Simulation summary

Al vacancy migration along the Σ3 [1-10](111) symmetric tilt GB of NiAl (CsCl structure) was studied in DFT (r2SCAN) (remark: not checked against measurements), where its E_seg relative to the same defect in bulk NiAl (negative = bound) equals -0.21 eV.